Simulation summary

RPBE on rescaled r²SCAN geometries gives cleavage through a sheet of Cu on Ir sites in the (111) plane of Ir [Fm-3m] (3.91 Cu per nm² or 1 per 4 primitive cells of the plane, neutral cell, cut between atomic planes 2.22 Å apart) (remark: the same calculation in r2SCAN missed its lab check) a change in the relaxed work of separation per Cu atom (its segregation energy from the crystal to the new surface, negative if it embrittles) of -0.24 eV and a relative change in the relaxed work of separation (from the pure crystal's) of -3.6 %.